{"compound": "Nb2 O8 Ru1 Ti1", "space_group": "C222", "method": "GGA-PBEsol", "mean distance from Ru to its 6 nearest neighbours [Å]": 2.074}